With r2SCAN, we obtain for Zr5Mo [P4/mmm] a ρλ along the worst axis of 17.0 ×10⁻¹⁶ Ω m². With r2SCAN, we obtain for LaAuSi2 [Cmcm] a ρλ along the worst axis of 21.7 ×10⁻¹⁶ Ω m². With r2SCAN, we obtain for yttrium palladium borocarbide [I4/mmm] a ρλ along the worst axis of 11.2 ×10⁻¹⁶ Ω m². With r2SCAN, we obtain for CaPt6Al12 [R-3m] a ρλ along the worst axis of 73.7 ×10⁻¹⁶ Ω m². With r2SCAN, we obtain for Rh2CuSi [P4/mmm] a ρλ along the worst axis of 16.1 ×10⁻¹⁶ Ω m². With r2SCAN, we obtain for V6FeRu5 [Immm] a ρλ along the worst axis of 11.4 ×10⁻¹⁶ Ω m² and a current spin polarisation P of 14 %. With r2SCAN, we obtain for ZrZnAl [Imma] a ρλ along the worst axis of 26.4 ×10⁻¹⁶ Ω m². With r2SCAN, we obtain for CmRhIr [Imma] a ρλ along the worst axis of 21.6 ×10⁻¹⁶ Ω m² and a current spin polarisation P of -32 %. Calculations on Mg2HfAl5 [I4/mmm] with r2SCAN yield a ρλ along the worst axis of 16.1 ×10⁻¹⁶ Ω m². Calculations on Ca6In3Al [P21/m] with r2SCAN yield a ρλ along the worst axis of 96.5 ×10⁻¹⁶ Ω m². With r2SCAN, we obtain for La8PdPt5 [I-4] a ρλ along the worst axis of 31.4 ×10⁻¹⁶ Ω m². Calculations on RhPdBi6 [C2/m] with r²SCAN+rVV10 yield a ρλ along the worst axis of 36.2 ×10⁻¹⁶ Ω m². Calculations on CaLa3Pt8 [R3m] with r2SCAN yield a ρλ along the worst axis of 19.7 ×10⁻¹⁶ Ω m². With r2SCAN, we obtain for La5Ga2Al [I4/mcm] a ρλ along the worst axis of 51.2 ×10⁻¹⁶ Ω m² and a current spin polarisation P of 6 %. With r2SCAN, we obtain for TaCo [P6_3/mmc] a ρλ along the worst axis of 19.6 ×10⁻¹⁶ Ω m² and a current spin polarisation P of -10 %. Calculations on K6PtF12 [R-3] with r2SCAN yield a ρλ along the worst axis of 210 ×10⁻¹⁶ Ω m² and a current spin polarisation P of -100 %. Calculations on Nb12RuIn3 [Pmmm] with r2SCAN yield a ρλ along the worst axis of 20.9 ×10⁻¹⁶ Ω m². Calculations on TlPdSe [C2/m] with r²SCAN+rVV10 yield a ρλ along the worst axis of 274 ×10⁻¹⁶ Ω m². With r2SCAN, we obtain for Sc3CoAl3Ge2 [P-62m] a ρλ along the worst axis of 30.6 ×10⁻¹⁶ Ω m². With r2SCAN, we obtain for Ti6Nb2Pd [P-1] a ρλ along the worst axis of 28.4 ×10⁻¹⁶ Ω m². With r2SCAN, we obtain for Mg3VRh4 [P4/mmm] a ρλ along the worst axis of 49.4 ×10⁻¹⁶ Ω m². Calculations on Sc6GeSi2S3 [C2/m] with r2SCAN yield a ρλ along the worst axis of 46.0 ×10⁻¹⁶ Ω m². With r2SCAN, we obtain for Y3MgZn [Cmcm] a ρλ along the worst axis of 36.6 ×10⁻¹⁶ Ω m². Calculations on Ca5La [P-62m] with r2SCAN yield a ρλ along the worst axis of 76.8 ×10⁻¹⁶ Ω m².